Computed values

Mo0.25W0.75Se2 on WS2
functional: r2SCAN+rVV10 with HSE06 band edges
remark: this method failed a lab check: barrier for holes
ΔE_v (WS₂ relative to Mo₀.₂₅W₀.₇₅Se₂): -0.494 eV

vertical ZrSe₂/SiH heterostructure of monolayers
functional: r2SCAN+rVV10 with HSE06 band edges
remark: this method failed a lab check: barrier for holes
ΔE_v (SiH relative to ZrSe₂): 0.461 eV

vertical MoTeS/MoSSe heterostructure of monolayers
functional: r2SCAN+rVV10 with HSE06 band edges
remark: this method failed a lab check: barrier for holes
ΔE_v (MoSSe relative to MoTeS): 0.590 eV

WSSe on ZrS2
functional: r2SCAN+rVV10 with HSE06 band edges
remark: this method failed a lab check: barrier for holes
ΔE_v (ZrS₂ relative to WSSe): -1.71 eV

WSSe on PtTeS
functional: r2SCAN+rVV10 with HSE06 band edges
remark: unreliable, as it has next to no gap; this method failed a lab check: barrier for holes
ΔE_v (PtTeS relative to WSSe): -1.03 eV